With r2SCAN, we obtain for a regular hafnium–oxygen bond near the interface of amorphous HfO2 deposited on amorphous SiO2 (model 2) (0.9 Å into the amorphous HfO2 from interface 1, total charge 0, reaction: among the atoms of Hf-O + H2, a step that breaks Hf-O and H-H and forms Hf-O, Hf-H, Hf-O and O-H) (remark: one path at one site in one model; may include a change elsewhere in the stack; not checked against measurements) an energy of the reaction-path starting point relative to the neutral site and H2 at infinite separation of 1.23 eV.
With r²SCAN+rVV10, we obtain for an O vacancy near the interface of SiO2 on the polar faces of GaN (5.5 Å into the amorphous SiO2 from interface 2, the N face, (000-1), of GaN against SiO2, total charge 0, reaction: Si-Si + H2 → Si-H + H-Si) (remark: one path at one site in one model; may include a change elsewhere in the stack; not checked against measurements) an energy of the reaction-path starting point relative to the neutral site and H2 at infinite separation of -0.16 eV, a saddle-point energy relative to the neutral site and H2 at infinite separation of 1.73 eV and a relative energy of the final state (zero: separated neutral site and H2 gas molecule) of -1.47 eV.